Crystal & System & Functional & Remark & Result \\
\hline
dissociation of adsorbed Ni(CH$_2$CHCH$_2$)$_2$ into adsorbed Ni(CH$_2$CHCH$_2$) and CH$_2$CHCH$_2$ on Si-terminated NiSi$_2$(111) with 7.8 preadsorbed H atoms per nm² & slab cell with a surface area of 1.15 nm² & rev-vdW-DF2 & - & breaking Ni-C bond distance at the TS 3.01 Å; imaginary frequency of the transition state (magnitude, rigid slab) 65 1/cm; Bader charge on the adsorbate in the transition state (net) -1.21 e; change in forward activation energy on including zero-point energy -0.01 eV \\
reaction Ni(cyclo[C(CHCH3)CHCHCHCH])* → Ni* + cyclo[C(CHCH3)CHCHCHCH]* on Ni-terminated δ-Ni2Si(100) (axes b < a < c) precovered with 15.3 Si per nm² & slab cell with a surface area of 1.05 nm² & rev-vdW-DF2 & the saddle has no imaginary mode on a rigid slab; DFT didn't follow the whole path; the saddle is mainly another motion than the bond's breaking & breaking Ni-C bond distance at the TS 2.10 Å; Bader charge on the adsorbate in the transition state (net) -1.26 e; change in forward activation energy on including zero-point energy -0.04 eV \\
reaction Ni(CH2CHCH2)(Cp)* → Ni(CH2CHCH2)* + (Cp)* on Al-terminated Ni2Al3(10-11) & - & rev-vdW-DF2 & DFT didn't follow the whole path & breaking Ni-C bond distance at the TS 2.20 Å; imaginary frequency of the transition state (magnitude, rigid slab) 72 1/cm; Bader charge on the adsorbate in the transition state (net) -1.60 e; change in forward activation energy on including zero-point energy -0.09 eV \\